First-principles data

Task: estimate the r²SCAN result for Na3LiZn2S4 (Imm2, No. 44) ([100] axis strained by +2.4%, remaining dimensions unchanged).
Answer: mean electron mass 0.26 m_e